## wurtzite-type AlN with indium substituted on 16.7% and yttrium on 16.7% of the cation sites, 0 GPa, Al32In8Y8N48 quasirandom supercell, single configuration
r2SCAN+rVV10 results
static permittivity perpendicular to c (at fixed strain): 9.74
static permittivity along c (at fixed strain): 11.72

## wurtzite AlN with Be on 12.5% of the cation sites and Si on 12.5% of the cation sites, stress-free, one quasi-random Al36Be6Si6N48 cell
DFT-r2SCAN results
static permittivity perpendicular to c (at fixed strain): 8.45
static permittivity along c (at fixed strain): 10.02

## wz-Al0.83Sc0.17N with a cation-site Lu concentration of 16.7%, 0 GPa, Al32Sc8Lu8N48 quasirandom supercell, single configuration
DFT-HSE06 results
static permittivity perpendicular to c (at fixed strain): 9.29
static permittivity along c (at fixed strain): 12.30

## wurtzite-type AlN with calcium substituted on 8.33% and titanium on 8.33% of the cation sites, 0 GPa, Al40Ca4Ti4N48 quasirandom supercell, single configuration
r2SCAN+rVV10 results
static permittivity perpendicular to c (at fixed strain): 9.00
static permittivity along c (at fixed strain): 11.31